Computed values

* step in which adsorbed Ir(CH₂CHCH₂)₃ and adsorbed H react to give adsorbed Ir(CH₂CHCH₂)₂ and adsorbed CH₃CHCH₂ on Ir(111): harmonic transition-state theory on optB88-vdW//rev-vdW-DF2 (remark: the same calculation in rev-vdW-DF2 missed its lab check on barriers; only an estimate, as no saddle converged) log10 of the forward rate coefficient in s⁻¹ per surface site at 200 °C, for unit coverages of the reactants 4.3, log10 of the forward rate coefficient in s⁻¹ per surface site at 300 °C, for unit coverages of the reactants 5.9, log10 of the forward rate coefficient in s⁻¹ per surface site at 400 °C, for unit coverages of the reactants 6.9, log10 of the backward rate constant in site⁻¹ s⁻¹ at 300 °C and unit coverages -16.8
* InGaZnO₄ in the amorphous phase, O atom (bonded to 1 Ga and 2 Zn; 3.22 Å from the defect) at an O vacancy (charge +2; the missing O was bonded to 2 In and 1 Zn; nearest metals Zn at 2.0 Å, In at 2.1 Å, In at 2.3 Å, Zn at 2.7 Å and Zn at 3.1 Å): r2SCAN (remark: not checked against measurements; a learned potential made the glass; without the cell's charged background, about 0.2 eV higher per unit of positive charge; with the core hole its sign may differ) initial-state O 1s core-level binding energy shift relative to the O average in the defect-free film -0.03 eV, initial-state O 1s core-level shift (CLS) from the same atom's binding energy in the pristine structure 0.15 eV
* silicon-I, complex of Ge at a substitutional site and S at a substitutional site, charge +2, atom: Si with 3 Si at 2.36 Å and 1 S at 2.40 Å, 2.4 Å from the defect: r2SCAN ΔSCF (remark: such values missed their lab check; one k-point can split like atoms by about 0.3 eV; the frozen core may make Si's shifts 10 to 20% too large; less sure, as charge may have moved towards the hole) EB(Si 2p) − EB(Si 2p, perfect crystal) 1.51 eV, final-state contribution to the Si 2p core-level shift relative to the perfect crystal -0.07 eV
* initially clean w-ZnO(101̄0) with 8.9 × 10¹⁴ adsorbed H atoms/cm², reaction H(g) → H(surface), A = 1.34 nm² per surface cell: r2SCAN+rVV10 (remark: not checked against measurements) mean energy of reaction for building up this coverage from zero -2.65 eV
* amorphous ternary oxide containing indium and zinc in a mole ratio of 1 to 1, In atom (neighbours O at 2.15, 2.16, 2.19, 2.20, 2.24 and 2.54 Å; nearest metal Zn at 3.18 Å; 3.71 Å from the defect) at interstitial H (charge +1; as a hydroxyl; nearest metals In at 2.5 Å, In at 2.7 Å, In at 2.7 Å, Zn at 2.8 Å and Zn at 2.9 Å): HSE06 on r2SCAN geometries (remark: such values missed their lab check, which had only other elements; a learned potential made the glass; includes a lasting rearrangement of the glass) QCC C_Q for In-115 131 MHz, η (EFG) 0.23
* fluorinated (110) surface of rutile SnO₂ bearing 9.3 F atoms per nm², reaction SnH3* + F* → Sn vacancy + SnH3F(g) at a top Sn atom (originally bonded to 5 O and 1 F), A = 1.29 nm² per surface cell: rev-vdW-DF2//r2SCAN+rVV10 (remark: not checked against measurements; a state may be metastable; sensitive to the slab's thickness) etch product desorption energy 1.38 eV
* gaseous Zr(NEt2)⁻, triplet, anion of: (diethylamido)zirconium: ωB97X-D3(BJ) Hirshfeld charge of the zirconium atom -0.58 e, Hirshfeld charge on the NEt2 ligand -0.42 e, Hirshfeld spin population on the Zr atom 1.93, Hirshfeld ρ_spin(NEt2) 0.07
* ZnMe2 adsorbed on Ru(0001), with a full layer of H in fcc hollows, non-dissociative adsorption, θ = 0.99 nm⁻²: vdW-DF2 (remark: not checked against measurements) ΔE_ads (negative means binding) -0.34 eV